At the HSE level, orthorhombic LiSi$_2$N$_3$ (#36) shows an electronic permittivity of 3.96, a refractive index of 1.99, a birefringence of 0.040, a reflectance below the gap of 0.110 and an electronic polarisability of 6.89 Å³ per formula unit.
According to r²SCAN and r²SCAN+rVV10, rhombohedral Rb$_4$CaBr$_6$ (#167) has an electronic permittivity of 2.65, an ionic permittivity of 2.74, a refractive index of 1.63, a birefringence of 0.002, a reflectance below the gap of 0.057 and an electronic polarisability of 34.0 Å³ per formula unit.
At the HSE level, orthorhombic Ba$_4$LaCrTi$_4$O$_{15}$ (#65) shows an electronic permittivity of 5.37, a refractive index of 2.32, a birefringence of 0.018, a reflectance below the gap of 0.158 and an electronic polarisability of 44.4 Å³ per formula unit.
At the r²SCAN and PBEsol+U level, trigonal La$_6$MnSn$_2$S$_{14}$ (#143) shows an electronic permittivity of 7.50, an ionic permittivity of 12.0, a refractive index of 2.74, a birefringence of 0.020, a reflectance below the gap of 0.216 and an electronic polarisability of 91.9 Å³ per formula unit.
According to HSE, orthorhombic SrLa$_2$O$_4$ (#62) has an electronic permittivity of 3.93, a refractive index of 1.98, a birefringence of 0.038, a reflectance below the gap of 0.109 and an electronic polarisability of 13.8 Å³ per formula unit.
At the HSE level, orthorhombic V$_2$O$_5$ (#62) shows an electronic permittivity of 4.40, a refractive index of 2.10, a birefringence of 0.337, a reflectance below the gap of 0.126 and an electronic polarisability of 11.0 Å³ per formula unit. Experiment gives V2O5 (Pmmn) an electronic permittivity of 4 and a refractive index of 2.42.
According to r²SCAN+U and HSE06, MgNiFe4O8 (C2/m) has an electronic permittivity of 5.02, an ionic permittivity of 8.25, a refractive index of 2.24, a birefringence of 0.050, a reflectance below the gap of 0.146 and an electronic polarisability of 20.0 Å³ per formula unit.
At the r²SCAN level, triclinic MgGe$_2$O$_5$ (#2) shows an electronic permittivity of 3.54, an ionic permittivity of 8.33, a refractive index of 1.88, a birefringence of 0.063, a reflectance below the gap of 0.094 and an electronic polarisability of 8.87 Å³ per formula unit.
At the HSE level, monoclinic Ba$_3$SrCa$_2$S$_6$ (#12) shows an electronic permittivity of 4.40, a refractive index of 2.10, a birefringence of 0.012, a reflectance below the gap of 0.125 and an electronic polarisability of 43.0 Å³ per formula unit.
At the HSE level, monoclinic Ba$_3$NF$_3$ (#11) shows an electronic permittivity of 3.34, a refractive index of 1.83, a birefringence of 0.144, a reflectance below the gap of 0.085 and an electronic polarisability of 16.7 Å³ per formula unit.
At the r²SCAN+U and HSE06 level, Mg2NbVO6 (R3) shows an electronic permittivity of 4.40, an ionic permittivity of 21.0, a refractive index of 2.10, a birefringence of 0.021, a reflectance below the gap of 0.126 and an electronic polarisability of 13.4 Å³ per formula unit.
At the r²SCAN+U and HSE06 level, trigonal RbW$_3$Cl$_9$ (#147) shows an electronic permittivity of 3.79, an ionic permittivity of 2.24, a refractive index of 1.95, a birefringence of 0.006, a reflectance below the gap of 0.103 and an electronic polarisability of 39.2 Å³ per formula unit.
According to HSE, orthorhombic PbO (#31) has an electronic permittivity of 6.28, a refractive index of 2.51, a birefringence of 0.207, a reflectance below the gap of 0.184 and an electronic polarisability of 5.72 Å³ per formula unit. When PbO (phase not stated) is measured, the refractive index is 2.51 (at 590 nm) and the size of the birefringence is 0.13.
According to HSE, monoclinic MnN$_2$O$_2$ (#11) has an electronic permittivity of 3.42, a refractive index of 1.85, a birefringence of 0.625, a reflectance below the gap of 0.089 and an electronic polarisability of 8.24 Å³ per formula unit.
At the r²SCAN and r²SCAN+rVV10 level, orthorhombic SrLaAgTe$_2$Se (#63) shows an electronic permittivity of 7.58, an ionic permittivity of 7.81, a refractive index of 2.75, a birefringence of 0.057, a reflectance below the gap of 0.218 and an electronic polarisability of 29.9 Å³ per formula unit.
At the r²SCAN level, triclinic Cs$_4$B$_9$S$_9$ (#2) shows an electronic permittivity of 3.37, an ionic permittivity of 3.06, a refractive index of 1.83, a birefringence of 0.072, a reflectance below the gap of 0.087 and an electronic polarisability of 57.2 Å³ per formula unit.
At the r²SCAN and r²SCAN+rVV10 level, trigonal W$_2$MoTe$_4$Se$_2$ (#156) shows an electronic permittivity of 13.4, an ionic permittivity of 0.65, a refractive index of 3.66, a birefringence of 1.554, a reflectance below the gap of 0.326 and an electronic polarisability of 42.6 Å³ per formula unit.
At the HSE level, trigonal SrMg$_5$Sb$_4$ (#164) shows an electronic permittivity of 9.89, a refractive index of 3.15, a birefringence of 0.065, a reflectance below the gap of 0.268 and an electronic polarisability of 49.9 Å³ per formula unit.
At the HSE level, rhabdophane-type LaPO$_4$ shows an electronic permittivity of 2.67, a refractive index of 1.63, a birefringence of 0.086, a reflectance below the gap of 0.058 and an electronic polarisability of 8.35 Å³ per formula unit. In experiments on LaPO4 (monazite, P21/c), the refractive index is 1.785 (at 589 nm, least principal value).
At the r²SCAN+U and HSE06 level, tetragonal PbVO$_3$ (#99) shows an electronic permittivity of 5.15, an ionic permittivity of 10.6, a refractive index of 2.27, a birefringence of 0.028, a reflectance below the gap of 0.151 and an electronic polarisability of 9.50 Å³ per formula unit.
At the r²SCAN level, orthorhombic BaYCuSeS$_2$ (#63) shows an electronic permittivity of 6.10, an ionic permittivity of 8.70, a refractive index of 2.47, a birefringence of 0.176, a reflectance below the gap of 0.180 and an electronic polarisability of 22.1 Å³ per formula unit.
At the r²SCAN and r²SCAN+rVV10 level, orthorhombic CsCu$_2$Cl$_3$ (#63) (remark: has imaginary modes) shows an electronic permittivity of 3.30, a refractive index of 1.82, a birefringence of 0.112, a reflectance below the gap of 0.084, an electronic polarisability of 15.4 Å³ per formula unit and a highest polar longitudinal frequency of 290 cm-1.
At the r²SCAN level, orthorhombic Ho(TeO$_3$)Cl (#62) shows an electronic permittivity of 3.41, an ionic permittivity of 6.15, a refractive index of 1.85, a birefringence of 0.088, a reflectance below the gap of 0.088 and an electronic polarisability of 12.3 Å³ per formula unit.
According to HSE, orthorhombic AgInTeS (#24) has an electronic permittivity of 7.33, a refractive index of 2.71, a birefringence of 0.030, a reflectance below the gap of 0.212 and an electronic polarisability of 18.4 Å³ per formula unit.
At the HSE level, rhombohedral FeAlO$_3$ (#148) shows an electronic permittivity of 4.33, a refractive index of 2.08, a birefringence of 0.058, a reflectance below the gap of 0.123 and an electronic polarisability of 5.89 Å³ per formula unit.
According to HSE, tetragonal inverse spinel Mg$_2$SnO$_4$ has an electronic permittivity of 3.16, a refractive index of 1.78, a birefringence of 0.001, a reflectance below the gap of 0.078 and an electronic polarisability of 8.05 Å³ per formula unit.
According to HSE, Ca2ZrS4 (Pbam) has an electronic permittivity of 5.65, a refractive index of 2.38, a birefringence of 0.193, a reflectance below the gap of 0.166 and an electronic polarisability of 23.2 Å³ per formula unit.
At the HSE level, rhombohedral SrMg(CO$_3$)$_2$ (#148) shows an electronic permittivity of 2.56, a refractive index of 1.60, a birefringence of 0.162, a reflectance below the gap of 0.053 and an electronic polarisability of 9.36 Å³ per formula unit.
At the r²SCAN level, hexagonal YHSe (#187) shows an electronic permittivity of 7.81, an ionic permittivity of 5.99, a refractive index of 2.80, a birefringence of 0.008, a reflectance below the gap of 0.224 and an electronic polarisability of 8.29 Å³ per formula unit.
According to r²SCAN and r²SCAN+rVV10, K2SiAs2 (Ibam) has an electronic permittivity of 5.62, an ionic permittivity of 3.70, a refractive index of 2.37, a birefringence of 0.584, a reflectance below the gap of 0.165 and an electronic polarisability of 21.0 Å³ per formula unit.
According to r²SCAN, Sr3Al2N4 (Pnna) has an electronic permittivity of 5.02, an ionic permittivity of 15.2, a refractive index of 2.24, a birefringence of 0.021, a reflectance below the gap of 0.147 and an electronic polarisability of 19.3 Å³ per formula unit.
At the HSE level, hexagonal CsPrS$_2$ (#194) shows an electronic permittivity of 4.50, a refractive index of 2.12, a birefringence of 0.144, a reflectance below the gap of 0.129 and an electronic polarisability of 16.1 Å³ per formula unit.